Computed values

Formula  Symmetry  System  lab value  Functional  Remark  Result
germanium monosulfide  -  nanosheet, uniaxial Δa/a0 = +1.5%, with a the shortest lattice vector  -  DFT-PBE  -  softest optical mode frequency at q = 0 (negative if unstable) 85.44 cm-1
Ca₂STe  P-6m2  -  -  optB88-vdW  -  softest optical mode frequency at q = 0 (negative if unstable) 65.04 cm-1
Cu2ZnTiS4  I-42m  -  -  DFT-r2SCAN  -  softest optical mode frequency at q = 0 (negative if unstable) 75.39 cm-1
Ta₂NbC₃  P-62m  -  -  PET-OMat-S (machine-learned potential)  -  softest optical mode frequency at q = 0 (negative if unstable) 117.3 cm-1
HfSiO4  Cmmm  +2.4% biaxial strain in the (001) plane  -  DFT-PBE  -  softest optical mode frequency at q = 0 (negative if unstable) 161.0 cm-1
RhAl₂  Fm-3m  -  -  DFT-PBEsol  -  softest optical mode frequency at q = 0 (negative if unstable) 254.9 cm-1
KMgBi  P4/nmm  -  -  DFT-r2SCAN  -  softest optical mode frequency at q = 0 (negative if unstable) 57.94 cm-1
Al₃PAs₂  Cmc2₁  -  -  PET-OMat-S (machine-learned potential)  -  softest optical mode frequency at q = 0 (negative if unstable) 78.77 cm-1
CaHgAs  P6₃/mmc  -  -  SevenNet-0 (machine-learned potential)  -  softest optical mode frequency at q = 0 (negative if unstable) -62.59 cm-1
MoSSe  -  sheet  -  DFT-r2SCAN  -  softest optical mode frequency at q = 0 (negative if unstable) 139.8 cm-1
ScTiN2  P4/mmm  at 5 GPa  -  DFT (LDA)  -  softest optical mode frequency at q = 0 (negative if unstable) 297.8 cm-1
sphalerite (zinc sulfide)  -  uniaxial strain ε = +1.5% along [111]  unstrained ZnS (wurtzite, P63mc): size of the birefringence 0.004 (single crystal, at 1400 nm); unstrained ZnS (zincblende, F-43m): electronic permittivity 5.35, refractive index 2.4 (300 K)  DFT-PBEsol  -  softest optical mode frequency at q = 0 (negative if unstable) 273.2 cm-1; average high-frequency dielectric constant 6.072; direction-averaged n(0) 2.464; linear birefringence (e-ray index minus o-ray index) 0.020
WNi  P4/mmm  biaxial ε∥ = +0.8%, (001) plane  -  CHGNet 0.3.0 (machine-learned potential)  -  softest optical mode frequency at q = 0 (negative if unstable) 133.2 cm-1
YCuTi₂O₆  Pmn2₁  -  -  SevenNet-0 (machine-learned potential)  -  softest optical mode frequency at q = 0 (negative if unstable) 52.03 cm-1
fluorite-type platinum dialuminide  -  +2% biaxial strain parallel to (001), zero out-of-plane strain  -  DFT-PBE  -  softest optical mode frequency at q = 0 (negative if unstable) 207.7 cm-1
InAlAsSb  Pmm2  biaxial ε∥ = +1.5%, (100) plane  -  SevenNet-0+D3(BJ) (machine-learned potential)  -  softest optical mode frequency at q = 0 (negative if unstable) 68.19 cm-1
CLYC (CLYC)  -  -  -  DFT-PBE  -  softest optical mode frequency at q = 0 (negative if unstable) 40.03 cm-1; average high-frequency dielectric constant 2.875
zinc blende SiGe  -  [110], [001] shear strain component = +2.25%  -  DFT-PBEsol  -  softest optical mode frequency at q = 0 (negative if unstable) 402.3 cm-1
Pt₅CoSi₂Ge  Amm2  -  -  PET-OMat-S (machine-learned potential)  -  softest optical mode frequency at q = 0 (negative if unstable) 35.30 cm-1
Ga₃Te₄  Fd-3m  -  -  DFT-r2SCAN  -  softest optical mode frequency at q = 0 (negative if unstable) 23.99 cm-1
AgCuCd  Imma  -  -  MACE-MPA-0 (machine-learned potential)  -  softest optical mode frequency at q = 0 (negative if unstable) -39.98 cm-1
hafnium silicon selenide  P4/nmm  -  -  DFT-PBE  -  softest optical mode frequency at q = 0 (negative if unstable) 91.28 cm-1
Au₃La  Fm-3m  -  -  vdW-DF-cx  -  softest optical mode frequency at q = 0 (negative if unstable) 82.87 cm-1
trigonal selenium  P3₂21  -  -  WC  doubtful: it relaxed to a cell whose proportions differ from the given one's by over 8%  softest optical mode frequency at q = 0 (negative if unstable) 128.5 cm-1
ZrSnS₄  P2/m  under 0.5 GPa  -  PBE+D3(BJ)  -  softest optical mode frequency at q = 0 (negative if unstable) 41.47 cm-1
HfSSe  P3m1  -  -  rev-vdW-DF2  -  softest optical mode frequency at q = 0 (negative if unstable) 99.43 cm-1
Hg₂MgSTe₂  Imm2  +2% [100] uniaxial strain, lateral dimensions fixed  -  MACE-MPA-0 (machine-learned potential)  -  softest optical mode frequency at q = 0 (negative if unstable) 18.94 cm-1
AlGa4As5  R3m  -  -  MACE-MPA-0 (machine-learned potential)  -  softest optical mode frequency at q = 0 (negative if unstable) 41.72 cm-1
wurtzite aluminum phosphide  P6₃mc  biaxial ε∥ = -1%, (0001) plane  -  MACE-MPA-0 (machine-learned potential)  -  softest optical mode frequency at q = 0 (negative if unstable) 107.8 cm-1
NaBiO₂  R-3m  -  -  MACE-MPA-0 (machine-learned potential)  -  softest optical mode frequency at q = 0 (negative if unstable) -46.83 cm-1
LiNiAl₂  Fm-3m  under 4 GPa  -  MACE-MPA-0 (machine-learned potential)  -  softest optical mode frequency at q = 0 (negative if unstable) 223.6 cm-1
HgSiNP  P3m1  -  -  DFT-PBE  -  softest optical mode frequency at q = 0 (negative if unstable) 63.16 cm-1